## hcp Zr (224̄5)[11̄00] symmetric tilt grain boundary
r2SCAN meta-GGA results
remark: not checked against measurements
bulk cleavage energy on the grain boundary planes: 3.79 J m⁻²

## acid dissociation [MnF(H₂O)₅]²⁺ ⇌ [MnF(OH)(H₂O)₄]⁺ + H⁺ in water
PBE0-D3(BJ)/SMD//B3LYP-D4 with no outer waters and a literature proton hydration energy results
remark: the same calculation in ωB97M-V/SMD missed its lab check; the method's mean absolute error on like measurements is 4.1 log units
dissociation constant (pKa, 25 °C): -4.7